Computed values

| Crystal | Case | Method | Remark | Transition-state energy relative to the gas-phase reactant [eV] |
|---|---|---|---|---|
| reaction Ru(C6H6)(chd)* → Ru(cyclo[CCHCHCHCHCH])(chd)* + H* on Ru(0001) precovered with 3.8 CO per nm² | 1.59 nm² cell, chd: 1,3-cyclohexadiene | RPBE//rev-vdW-DF2 | any barrier to entering the layer is left out | 0.87 |
| reaction Mo(CH2CHCH2)Cp(CO)2* → Mo(CH2CHCH2)(CO)2* + (Cp)* on Mo(110) precovered with 11.4 H per nm² | simulation cell of 1.75 nm² in the surface plane | rev-vdW-DF2 | this method missed its lab check on clean surfaces' barriers; a lower path may have been missed; only an estimate, as no saddle converged; DFT didn't follow the whole path | 0.17 |
| the reaction Si2H6* → SiH3SiH2* + H* on Rh(111) precovered with 4.0 Cl per nm² | 1.01 nm² cell | r²SCAN+rVV10//rev-vdW-DF2 | the same calculation in rev-vdW-DF2 missed its lab check on clean surfaces' barriers; any barrier to entering the layer is left out; the saddle is mainly another motion than the bond's breaking; the slab's lower magnetic state isn't used; the top lies below the separated reactants or products | -0.82 |